Simulation summary

r2SCAN+D3(BJ) predicts that Zr3GeO8 in Pmmm has a lowest optical phonon at the zone centre (negative if imaginary) of 66.92 cm⁻¹, a mean electronic relative permittivity of 4.684 and a long-wavelength refractive index (mean over directions) of 2.164. r2SCAN+D3(BJ)-ATM predicts that cubic ScHfPtPd intermetallic in F-43m has a volume of 17.8 Å³/atom. r²SCAN predicts that tetragonal ZrRhPtIn intermetallic in I-4m2 has a volume of 17.3 Å³/atom. r2SCAN+SOC gives hexagonal TiPt2Ga intermetallic in P6_3/mmc a volume of 16.0 Å³/atom. PET-OMat-S (machine-learned potential) gives trigonal AgZn2 intermetallic in P-3m1 (keeping the PtZn2 lattice) (remark: without LO-TO splitting) a highest zone-center phonon of 204 cm-1. SevenNet-0 (machine-learned potential) gives VFe3 in Pm-3m a shear modulus (Hill average) of 54.04 GPa, a Young's modulus (Hill average) of 146.0 GPa, an elastic constant C11 of 184.4 GPa, an elastic constant C12 of 152.6 GPa, an elastic constant C44 of 114.8 GPa and a Poisson's ratio (Hill average) of 0.351. PBEsol gives trigonal niobium tungsten ruthenium carbide Nb2W2RuC5 in P3m1 (remark: without LO-TO splitting) a highest zone-center phonon of 735 cm-1. r²SCAN predicts that trigonal Al6P2AsSb3 in P3m1 has a calculated band gap of 0.67 eV.